BiPtF7 (P21/c) by r2SCAN meta-GGA -> energy spacing of the two uppermost valence bands 0.00 eV
rhombohedral Ru3 Sc2 Zn1 (R-3m, No. 166) by r2SCAN meta-GGA -> R at λ = 450 nm 61 %, R at λ = 550 nm 61 %, R at λ = 633 nm 64 %, R at λ = 650 nm 64 %
K2NiF4-type rubidium tetrafluorozincate (I4/mmm, No. 139) by HSE06 hybrid DFT -> computed band gap E<sub>g</sub> 6.8 eV
monoclinic Cs1 Rb1 Te3 Ti1 (C2/m, No. 12) by r2SCAN+rVV10 -> heat of formation -1.1 eV per atom
trigonal Br6 Mg1 Tl1 U1 (P-31c, No. 163) by r2SCAN+U -> net magnetization 0.3 μB/atom
Ba2Ag2TeSeF2 (P4mm) by r2SCAN meta-GGA -> shortest Ba–F bond length 2.65 Å, shortest Ag–Se bond length 2.80 Å, shortest Ag–Te bond length 2.88 Å
tetragonal Ba1 Cu1 S4 Te2 (I-42m, No. 121) by r2SCAN meta-GGA -> orbital-resolved DOS at E<sub>F</sub> for Ba 5d (eV⁻¹ per Ba atom) 0.055, orbital-resolved DOS at E<sub>F</sub> for Cu 3d (eV⁻¹ per Cu atom) 0.36, orbital-resolved DOS at E<sub>F</sub> for Te 5s (eV⁻¹ per Te atom) 0.058, orbital-resolved DOS at E<sub>F</sub> for Te 5p (eV⁻¹ per Te atom) 0.70, orbital-resolved DOS at E<sub>F</sub> for S 3p (eV⁻¹ per S atom) 0.33
tetragonal Hf3 Ta1 Zn2 (P4/mmm, No. 123) by r2SCAN meta-GGA -> Bader volume averaged over Hf sites 16.6 Å3, Bader volume averaged over Ta sites 23.3 Å3, Bader volume averaged over Zn sites 19.3 Å3